Simulation summary

formula	space group	theory	gap slope with pressure [meV/GPa]	computed gap slope with log volume [eV]	computed least direct gap slope with log volume [eV]	hydrostatic bulk modulus [GPa]
Sr2LaGa11O20	Cm	r²SCAN	29.8	-3.38	-3.18	113